Compound, Space group, Case, Functional, Remark, Result
CsInTe2, Ama2, -, DFT-HSE06, doubtful: two programs disagree under PBEsol, unit-cell edge length c 8.067 Å
Nb2Rh2TlSb, I-42d, -, PET-OMAD-S (machine-learned potential), -, elastic modulus C44 56.71 GPa; ν_VRH 0.336; isotropic aggregate V_P 4.776 km s⁻¹; shear sound speed (polycrystalline) 2.374 km s⁻¹; elastic-constant Debye temperature T_D 295.4 K
Pd2SnS6, C2/m, -, r2SCAN+D3(BJ), -, average volume per atom 19.9 Å³ per atom
NbPt3, Pm-3m, -, DFT-PBEsol, -, frequency of the lowest Γ-point optical mode (negative values denote imaginary frequencies) 107.3 cm-1
cubic Laves phase ZrCr2, -, biaxially strained by +3% in the (111) plane, LDA+SOC, -, DOS within ~0.2 eV of E_F 0.713 states/eV per atom
WTeO6, Cmmm, biaxially strained by +1.6% in the (100) plane, PET-MAD-S 1.6 (machine-learned potential), -, average volume per atom 15.1 Å³ per atom
WMo2TiSe8, P3m1, uniaxial strain ∥ [11-20]: +3.6%, rVV10, -, DOS within ~0.4 eV of E_F 0.199 states/eV per atom; strain energy per atom 10.69 meV atom⁻¹; tension-positive uniaxial stress 4.242 GPa
C4H21NO6, P2_1/m, pressure: 0.5 GPa, DFT (LDA), doubtful: the cell isn't fully relaxed, average electron effective mass 1.87 m_e
Sc4RhAu2Ga, R-3m, -, DFT-HSE06, -, bulk elastic modulus 111 GPa
B2 NiTi, Pm-3m, pressure: 8 GPa, TPSS, -, DOS within ~0.2 eV of E_F 1.330 states/eV per atom; average v_F 3.564 10⁵ m/s
In7GaAs4Bi4, Pm, -, DFT-r2SCAN, -, average volume per atom 32.5 Å³ per atom
GdPdSn, P-62m, on the lattice of GdPdAl, DFT-r2SCAN, -, elastic modulus C13 130.1 GPa; elastic modulus C33 165.8 GPa; elastic modulus C44 69.12 GPa; largest single-site spin moment (m_max) 7.179 μ_B; ν_VRH 0.342; isotropic aggregate V_P 4.557 km s⁻¹
HfIr5Al4, P4/mmm, -, OFR2, -, ΔE_f -0.98 eV atom⁻¹
MgMnW2O8, P2, 120° magnetic spiral, DFT-HSE06, -, theoretical E_g 2.75 eV
NaInTe, Cmcm, -, PET-OMat-S (machine-learned potential), -, ΔE_f -0.58 eV atom⁻¹
HgZnSSe, P6_3mc, -, DFT-r2SCAN, -, theoretical E_g 0.63 eV